Computed values

HSE06 predicts that Ba substituting for La in LaPt2B in P3212 (1 in 9) has a density of states within about 0.4 eV of the Fermi energy of 0.229 states/eV per atom.
SG4 gives Ca₂Mg₅As₃N₂ in I4/mmm a density of states within about 0.4 eV of the Fermi energy of 0.485 states/eV per atom.
HSE06 gives Sc₆Fe₃Zn₃BC₂ in C2/m a density of states within about 0.4 eV of the Fermi energy of 0.265 states/eV per atom.
r2SCAN+SOC predicts that neutral antisite rhodium on the germanium sublattice (Rh_Ge) (site 1 of 2) in BaCaRh₂Ge₂ in P4mm (24-atom cell) has a density of states within about 0.4 eV of the Fermi energy of 0.493 states/eV per atom.
r2SCAN gives LaNi3GaB in P-31m a density of states within about 0.4 eV of the Fermi energy of 0.609 states/eV per atom.
BEEF-vdW predicts that substitutional platinum on the copper site (Pt_Cu) (site 1 of 3) in Ca₄Cu₃Al in Pmm2 (1 in 12) has a density of states within about 0.4 eV of the Fermi energy of 0.651 states/eV per atom.
HSE06 predicts that a neutral silver monovacancy (V_Ag) (next to 6 Ag and 6 Al) in Ag₅Al₄ in I4/mmm (27-atom cell) has a density of states within about 0.4 eV of the Fermi energy of 0.297 states/eV per atom.
TM predicts that a neutral niobium monovacancy (V_Nb) in NbAuAl in I4mm (27-atom cell) has a density of states within about 0.4 eV of the Fermi energy of 0.448 states/eV per atom.
PBEsol predicts that a neutral silicon monovacancy (V_Si) in Mo₂Si in I4/mcm (24-atom cell) has a density of states within about 0.4 eV of the Fermi energy of 0.760 states/eV per atom.
HSE06 predicts that substitutional lithium on the palladium site (Li_Pd) in Nb₂Pd₄InGa in Pmmm (1 in 16) has a density of states within about 0.4 eV of the Fermi energy of 0.511 states/eV per atom.
PBEsol+D3(BJ) predicts that substitutional iodine on the tellurium site (I_Te) in Sn₄Sb₃Te in Cmmm (1 in 4) has a density of states within about 0.4 eV of the Fermi energy of 0.492 states/eV per atom.
rVV10 gives GeTe in C2/m a density of states within about 0.4 eV of the Fermi energy of 0.314 states/eV per atom.